DFT results

Within HSE06 hybrid DFT, Ba₂Mn₂FeCoP₄ (C222, orthorhombic) is found to have a bulk elastic modulus of 90 GPa.
Within HISS, Ti4RuIrSi4 (C2/m) is found to have a bulk elastic modulus of 208 GPa.
Within HSE03, NbCo₂Ti (Fm3̄m, cubic) is found to have a bulk elastic modulus of 166 GPa.
ReFeCo (P3m1, trigonal) was studied in PET-OMat-S (machine-learned potential), where its bulk elastic modulus equals 180 GPa.
Within r2SCAN meta-GGA, VWRhPd (Pmmm, orthorhombic) is found to have a bulk elastic modulus of 267 GPa.
RbLi₂OCl (P4/mmm, tetragonal) was studied in MACE-MPA-0+D3(BJ) (machine-learned potential), where its bulk elastic modulus equals 24 GPa.
CsRbH₄P₂ (Pm, monoclinic) was studied in DFT (PBEsol), where its bulk elastic modulus equals 11 GPa.
Within PET-OMAD-S+D3(BJ) (machine-learned potential), CsScS₂ (P6₃/mmc, hexagonal) is found to have a bulk elastic modulus of 56 GPa.
In3BN4 (P-43m) was studied in DFT (PBEsol), where its bulk elastic modulus equals 173 GPa.
Within PET-OMat-S+D3(BJ) (machine-learned potential), In₃Ga₃Sb₅P (Cm, monoclinic) is found to have a bulk elastic modulus of 48 GPa.
TlVF₆ (R3̄m, rhombohedral) was studied in DFT-LDA, where its bulk elastic modulus equals 37 GPa.
half-Heusler NbIrGe (F-43m) was studied in MACE-MPA-0 (machine-learned potential), where its bulk elastic modulus equals 182 GPa.